Computed values

| formula | space group | system | method | remark | result | lab value |
|---|---|---|---|---|---|---|
| Al5PtSc | #123 | - | DFT-r2SCAN | - | nearest-neighbour Pt–Al distance 2.54 Å; shortest Al–Al distance 2.81 Å; nearest-neighbour Sc–Al distance 2.88 Å | - |
| ordered W0.75Mo0.25 | #65 | - | DFT-r2SCAN | - | optical dielectric constant (real part, 633 nm) 6.2; Im(ε) at 633 nm 28 | - |
| TiW3 | P4/mmm | - | DFT-r2SCAN | - | DOS at the Fermi level (SOC included) 0.88 per eV per atom; atomisation energy per atom including spin-orbit effects 6.87 eV/atom | - |
| Y2Zn5Ge | Cmcm | - | DFT-r2SCAN | - | unscreened Drude plasma frequency ħω_p 3.31 eV; minimum unscreened plasma energy over polarizations 2.08 eV; ħω of the lowest plasmon 13.95 eV; quasi-static Q_LSPR (−ε_1/ε_2) at 633 nm 0.06; solar energy absorption of an opaque layer 43 %; visible light transmittance of a 10 nm film 25 % | - |
| CoCu7Sr2Ba6O24 | #25 | - | DFT-r2SCAN | - | formation energy -1.53 eV/atom | - |
| cesium hexafluorogermanate | #225 | - | DFT-HSE06 | - | calculated minimum direct energy gap 8.75 eV; calculated energy gap including spin-orbit interaction 8.74 eV | - |
| Al2Zn9Ca | #141 | - | DFT-r2SCAN | - | ε_2^inter(0.5 eV) 150; ε_2^inter(0.75 eV) 80; ε_2^inter(1 eV) 57; ε_2^inter(1.25 eV) 57; ε_2^inter(1.5 eV) 52; ε_2^inter(2 eV) 39 | - |
| Ti3CAs | #63 | - | DFT-r2SCAN | - | electric field gradient V_zz at C -0.39 ×10²¹ V/m²; C quadrupolar asymmetry parameter η_Q 0.33; electric field gradient V_zz at As -4.04 ×10²¹ V/m²; As quadrupolar asymmetry parameter η_Q 0.47; As quadrupolar coupling constant C_Q (absolute value) 30.4 MHz; frequency of the uppermost As NQR line 15.7 MHz | - |
| CoNi | C2 | - | DFT-r2SCAN | - | G-modulus 90.5 GPa; Young's modulus E 239 GPa; negative ratio of transverse to axial strain 0.32; mass per unit volume 9.22 g/cm3; K 223 GPa; Ranganathan–Ostoja-Starzewski anisotropy index 0.29 | CoNi (fcc, Fm-3m): shear modulus = 69.6 GPa, Young's modulus = 183.4 GPa (tensile test) |
| MgGeF6·6H2O | #14 | - | r2SCAN+rVV10 | - | mean atoms-in-molecules (AIM) basin volume for Mg 4.5 Å³; mean atoms-in-molecules (AIM) basin volume for Ge 5.4 Å³; mean atoms-in-molecules (AIM) basin volume for O 18.9 Å³; mean atoms-in-molecules (AIM) basin volume for H 1.8 Å³; mean atoms-in-molecules (AIM) basin volume for F 15.3 Å³ | - |
| ZrHf3O | #221 | - | DFT-r2SCAN | - | C11 211 GPa; C12 103 GPa; C44 99.4 GPa | - |
| Mg11Sr | #141 | - | DFT-r2SCAN | - | density of states at the Fermi level 0.32 per eV per atom | - |
| PbNiO3 | R3c | - | r2SCAN+U | - | in-plane electron effective mass m*_ab 0.27 mₑ; conduction-band effective mass along c 0.28 mₑ | - |
| Nb2PTe2 | R-3m | - | r2SCAN+rVV10 | - | resistivity × MFP, worst axis 170 ×10⁻¹⁶ Ω m² | - |
| Al3Li3SiO8 | #166 | - | r2SCAN shifted to the HSE06 gap | - | refractive index perpendicular to the c axis at 589 nm 1.68; c-axis refractive index at 589 nm 1.65 | - |
| Co(C4H6N8)(N3)2 | #2 | - | r2SCAN+rVV10 | - | formation energy 0.22 eV/atom | - |
| ZnMg2BaSe4 | #63 | - | r2SCAN+rVV10 | - | electric field gradient V_zz at Ba 0.31 ×10²¹ V/m²; Ba quadrupolar asymmetry parameter η_Q 0.49; Ba quadrupolar coupling constant C_Q (absolute value) 1.76 MHz; frequency of the uppermost Ba NQR line 0.914 MHz; electric field gradient V_zz at Mg 0.80 ×10²¹ V/m²; Mg quadrupolar asymmetry parameter η_Q 0.22 | - |
| SnIr2LaSb | #129 | Sn-119 Mossbauer data | DFT-r2SCAN | - | Sn Mössbauer isomer shift with respect to CaSnO3 or SnO2 1.50 mm/s; Sn quadrupole splitting 0.54 mm/s; electric field gradient V_zz at Sn -6.55 ×10²¹ V/m²; Sn quadrupolar asymmetry parameter η_Q 0.00 | - |
| Co3U2Si | #194 | - | DFT-r2SCAN | - | electron occupation of the 6d subshell per uranium atom 3.1; centre of gravity of the occupied U 6d states with respect to the Fermi energy -3.03 eV; electron occupation of the 5f subshell per uranium atom 3.0; centre of gravity of the occupied U 5f states with respect to the Fermi energy -1.19 eV; electron occupation of the 3d subshell per cobalt atom 7.8; centre of gravity of the occupied Co 3d states with respect to the Fermi energy -2.06 eV | - |
| MnSrCsI6 | #1 | - | r2SCAN+U+rVV10 | - | electron band mass 25.00 mₑ | - |
| Bi2ZrSr | #166 | - | DFT-HSE06 | - | calculated energy gap including spin-orbit interaction 0.00 eV | - |
| W2V5Nb2 | #2 | - | DFT-r2SCAN | - | formation energy 0.01 eV/atom | - |
| CaVNiP2 | I-4m2 | - | DFT-r2SCAN | metallic, and in good metals electrons carry most of the heat | B/G ratio 1.90; longitudinal elastic wave velocity (v_l) 5.37 km/s; v_t 2.99 km/s; average sound velocity 3.33 km/s; Debye temperature 389 K; minimum lattice contribution to the thermal conductivity 0.97 W/m·K | - |
| RbYbS2O8 | #13 | - | DFT-HSE06 | - | calculated electronic band gap 4.33 eV | - |